Computed values

FeCuNi2 (space group P2/m) / SevenNet-0 (machine-learned potential) / elastic Debye temperature θD: 390.5 K
TiRuRhCo (space group Pmmm, no. 47) / SevenNet-0 (machine-learned potential) / elastic Debye temperature θD: 296.2 K
WSiGe (space group Pmmn, no. 59), superlattice with a 2 + 2 repeat / PBE / elastic Debye temperature θD: 511.6 K
AlGaP2 (space group P-4m2, no. 115), superlattice with a 2 + 2 repeat / MACE-MPA-0+D3(BJ) (machine-learned potential) / elastic Debye temperature θD: 437.9 K